Calculated properties

- trigonal PtSSe in P-3m1: r2SCAN+D3(BJ) enthalpy of formation -0.5 eV per atom
- triclinic CdMgSeS in P1: r2SCAN+rVV10 enthalpy of formation -1.1 eV per atom
- triclinic AsP<sub>7</sub>S<sub>12</sub> in P1: r2SCAN+D3(BJ)-ATM enthalpy of formation -0.2 eV per atom
- HfRuRhIn in F-43m: PBEsol enthalpy of formation -0.6 eV per atom
- trigonal Sn<sub>2</sub>BO<sub>3</sub>Br in P321: mBEEF enthalpy of formation -1.7 eV per atom
- rhombohedral Ti<sub>3</sub>N in R-3c: vdW-DF2 enthalpy of formation -0.9 eV per atom
- tetragonal SnPd<sub>2</sub>Ti in I4/mmm: HSE06 (remark: doubtful: it includes the strain energy of another functional's geometry) enthalpy of formation -0.8 eV per atom
- monoclinic InB<sub>3</sub>P<sub>2</sub>Sb<sub>2</sub> in C2: r2SCAN+rVV10 enthalpy of formation 0.2 eV per atom
- tetragonal IrLaNaSr<sub>2</sub> in P4/mmm: revTPSS enthalpy of formation -0.1 eV per atom
- Mg3CdZn4Se8 in P3m1: PET-OMAD-S (machine-learned potential) enthalpy of formation -0.8 eV per atom
- monoclinic Sn<sub>2</sub>AgCuSc<sub>2</sub>S<sub>6</sub> in Cm: LDA (remark: doubtful: it includes the strain energy of another functional's geometry) enthalpy of formation -1.0 eV per atom
- LN-type SnZnO<sub>3</sub>: SCAN+rVV10 enthalpy of formation -1.8 eV per atom
- tetragonal Fe<sub>2</sub>CdSiP in I4mm: SevenNet-l3i5 (machine-learned potential) enthalpy of formation -0.2 eV per atom
- Ta2Ni in P4/nmm: MACE-MPA-0 (machine-learned potential) enthalpy of formation -0.2 eV per atom
- trigonal Zr<sub>2</sub>SSe<sub>2</sub>Te in P3m1: HSE06+D3(BJ) enthalpy of formation -1.5 eV per atom
- Sr5Mg in P-6m2: optB86b-vdW (remark: doubtful: it includes the strain energy of another functional's geometry) enthalpy of formation 0.0 eV per atom
- tetragonal Ca<sub>4</sub>SSe<sub>3</sub> in P4/mmm: SCAN (remark: doubtful: it includes the strain energy of another functional's geometry) enthalpy of formation -2.3 eV per atom
- hexagonal Sn<sub>2</sub>GeSi in P-6m2: HSE06 enthalpy of formation 0.1 eV per atom
- trigonal SnSiC in P-3m1: r2SCAN enthalpy of formation 0.6 eV per atom
- hexagonal AsSBr in P6<sub>3</sub>mc: r2SCAN+D3(BJ) enthalpy of formation -0.4 eV per atom
- cubic GaZnCaSr in F-43m: HSE06 enthalpy of formation -0.3 eV per atom
- tetragonal Co<sub>2</sub>ZrHfAs<sub>2</sub> in P-4m2: RPA@r2SCAN enthalpy of formation -0.8 eV per atom
- monoclinic In<sub>3</sub>Zr<sub>6</sub>C<sub>2</sub>As in Cm: r2SCAN enthalpy of formation -0.8 eV per atom
- KLi2Bi in Pmmn: PBEsol+D3 enthalpy of formation -0.5 eV per atom
- Ca2MgZnGa4Al2 in C222: LDA enthalpy of formation -0.4 eV per atom
- HfIn5Pt4 in C2/m: HSE06 enthalpy of formation -0.7 eV per atom
- Cd1 Cu2 S1 Se1 Sn1 Te2 in Cm: PET-MAD-S 1.6 (machine-learned potential) enthalpy of formation -0.4 eV per atom
- rhombohedral Bi<sub>2</sub>As<sub>2</sub>STe<sub>5</sub> in R3m: rVV10 enthalpy of formation -0.1 eV per atom
- orthorhombic IrV<sub>5</sub> in Cmmm: r2SCAN enthalpy of formation -0.4 eV per atom
- HgRhF6 in R-3: HSE06 enthalpy of formation -1.6 eV per atom
- orthorhombic Cu<sub>2</sub>ZrY in Amm2: PBEsol enthalpy of formation -0.1 eV per atom
- rhombohedral Zn<sub>2</sub>Pb<sub>2</sub>BeTe<sub>5</sub> in R3m: PBEsol enthalpy of formation -0.2 eV per atom